Computed values

[r2SCAN+U] Cu₃FeO₆ [Cmmm]: me* along b = 0.91 m₀, electron effective mass along a = 1.0 m₀, effective mass of electrons along the crystallographic c axis = 3.0 m₀
[r2SCAN+rVV10] Na₂CaCuBr₅ [Cmc2₁]: effective mass of electrons along the crystallographic c axis = 0.31 m₀, electron effective mass along a = 0.31 m₀, me* along b = 0.34 m₀
[r2SCAN+rVV10] Rb₂Ca₃Br₈ [C2/m]: me* along b = 0.38 m₀, electron effective mass perpendicular to that direction = 0.45 m₀
[r2SCAN+rVV10] Ca₆SbAs₃ [Cmc2₁]: electron effective mass along a = 0.22 m₀, me* along b = 0.50 m₀, effective mass of electrons along the crystallographic c axis = 0.66 m₀